DFT results

ordered NaTa0.5Nb0.5O3 (space group Imm2, No. 44) | MACE-MPA-0 (machine-learned potential) (remark: without LO-TO splitting) | top zone-centre optical mode: 927 cm-1
Au2CuSn (space group Fm-3m), at 4 GPa | PET-OMat-S (machine-learned potential) (remark: without LO-TO splitting) | top zone-centre optical mode: 127 cm-1
Ba2MnSeO6 (space group P4/mmm, No. 123) | GGA-PBEsol (remark: not the ground state; without LO-TO splitting) | top zone-centre optical mode: 461 cm-1
Co2Pt2Ni3 (space group C2/m) | HSE (remark: doubtful: it relaxed to a cell whose proportions differ from the given one's by over 8%; without LO-TO splitting) | top zone-centre optical mode: 239 cm-1